compound; symmetry; system; functional; remark; result
diamond cubic silicon; -; interstitial zirconium (Zrᵢ), total magnetization (μB): 2 for q = +2, 3 for q = +1; r2SCAN + one-dimensional multiphonon theory with HSE06 coupling; "the spin is unsure; other routes probably dominate; such values missed their lab check badly, and real capture can be far faster"; direct multiphonon-emission cross section for valence-band hole capture at 300 K, q = +1 6.1e-18 cm²
gas-phase ion-pair formation e⁻ + Si(iPr)F2 → Si(iPr)F⁺ + F⁻ + e⁻; -; -; PBE0-D3(BJ)//ωB97X-D3(BJ); not checked against measurements; thermodynamic threshold (T = 0 K) 10.10 eV
the reaction CH3C(C)C(CH)CH3* + O* → CH3C(C)C(C)CH3* + OH* on Ru(10-11); -; -; rev-vdW-DF2; -; "C-H bond length in the transition state (breaking bond) 1.48 Å; dTS(H-O), forming bond 1.30 Å; abs(ν_imag) at the TS, rigid slab 1644 1/cm; net Bader charge of the adsorbate at the transition state -1.61 e; ΔE_ZPE‡ for the forward reaction -0.13 eV"
Al(CH3CH(CH2)CH3)(Me-amd) adsorbed on Al/Rh-terminated RhAl(110); -; Me-amd: N,N'-dimethylacetamidinate; rev-vdW-DF2; -; "d_min(Al–Rh), adsorbate Al to surface Rh 2.43 Å; minimum Al(ads)-Al(surf) bond distance 2.93 Å; d_min(N–Al), adsorbate N to surface Al 2.20 Å; longest Al-C bond length in the adsorbate 2.44 Å; r_max(C–C), adsorbate-internal bonds 1.53 Å; longest Al-N bond length in the adsorbate 2.05 Å"
Σ9(552)/(1̄1̄2)[11̄0] asymmetric tilt GB in fcc Al; -; -; r2SCAN meta-GGA; -; minimum Al-Al internuclear distance 2.57 Å
Nb4N3; I4/mmm; Al on N's site, the lowest of the inequivalent sites, rich limits set by the pure elements or spontaneous vacancies, ignoring other compounds; optB86b-vdW on r2SCAN geometries; not checked against measurements; "solution energy of Al under Nb-rich conditions, relative to bulk Al 4.70 eV; solution energy of Al under N-rich conditions, relative to bulk Al 7.38 eV"
wurtzite aluminum nitride; P6₃mc, #186; hydrogen–vacancy defect pair (Hᵢ–V_N), charge +1, spin 1/2, about C1 symmetry, nucleus: Al with 1 H at 1.79 Å and 3 N at 1.84 to 1.85 Å, 3.43 Å from the atom with the most spin; DD-PBE0 on HSE06 geometries; "this charge is never the stable one; the isotropic part lacks core polarization"; "²⁷Al Fermi contact coupling A_iso 30.5 MHz; ²⁷Al anisotropic hyperfine constant b (A∥ = a + 2b) 4.09 MHz"
gaseous MgCl(NH2); -; name: amidochloromagnesium; ωB97X-D3(BJ); -; "energy of zero-point vibrations 0.690 eV; smallest harmonic wavenumber 121 1/cm; highest harmonic frequency 3672 1/cm"
perovskite SrTiO₃:Hf (3 Hf_Ti per 8 f.u.); -; stress-free P1 structure, one SQS configuration, axes of the pseudocubic cell with a ≤ b ≤ c; PBEsol on r2SCAN+rVV10 geometries; not checked against measurements; "average Born effective charge of Sr along the a axis 2.51 e; mean strontium dynamical effective charge along the b axis 2.51 e; mean cc component of the Born effective charge tensor of Sr 2.59 e; average Born effective charge of Hf along the a axis 6.01 e; mean hafnium dynamical effective charge along the b axis 6.02 e; mean cc component of the Born effective charge tensor of Hf 6.49 e"
near-interface oxygen vacancy in a-HfO₂/a-SiO₂; -; 2.0 Å into the amorphous HfO2 from interface 1, total charge 0, reaction: among the atoms of the O vacancy + H2, a step that breaks Hf-H, Hf-O, Hf-H, Hf-O, Hf-O and Hf-H and forms Hf-O, Hf-H, Hf-O, Hf-O, Hf-O, Hf-O, Hf-H, Hf-H and O-Si; r2SCAN meta-GGA; "one path at one site in one model; may include a change elsewhere in the stack; the start was held apart, and is no minimum; the start differs between HSE06 and r2SCAN; not checked against measurements"; initial-state energy relative to the isolated neutral site and gas-phase H₂ 0.17 eV
TiN(111), with a full layer of O in the places of the next N, and H on one O in three; -; B atom (bonded to 3 Cl, and to O of the surface) of intact adsorbed BCl3, coverage 1.08 per nm²; r2SCAN+rVV10; an idealized termination; "bond distance R(B–Cl) 1.88 Å; B–O bond length to the surface 1.47 Å; height above the topmost non-hydrogen atom of the adsorbate-free surface 1.7 Å"
rutile titania; P4₂/mnm, #136; titanium vacancy (VTi), charge -1, spin 1/2, about C1 symmetry, nucleus: O with 3 Ti at 1.89 to 2.03 Å, 2.46 Å from the atom with the most spin; DD-PBE0 on HSE06 geometries; "this charge is never the stable one; the state is in doubt"; "a_iso(¹⁷O) -10.3 MHz; anisotropic part b of the ¹⁷O hyperfine interaction (A∥ = a_iso + 2b) -5.92 MHz; net spin within the atom's Voronoi cell 0.034 electrons"